Tl4CdV5O15Cl (P4, tetragonal) by DFT-r2SCAN → elastic constant (C11) 104 GPa, elastic constant (C12) 51.2 GPa, elastic constant (C13) 23.0 GPa, elastic constant (C33) 26.0 GPa, elastic constant (C44) 13.4 GPa, elastic constant (C66) 26.0 GPa
CuGaAlO4 (P4122), at 600 K by DFT-r2SCAN → lattice thermal conductivity 7.1 W/(m K), isotopically pure lattice thermal conductivity 7.1 W/(m K), lattice thermal conductivity in 100 nm grains 4.6 W/(m K), lattice thermal diffusivity 1.8 mm²/s, isochoric heat capacity 3.88 MJ/(m³ K), heat capacity weighted anharmonic linewidth percent of frequency 3.5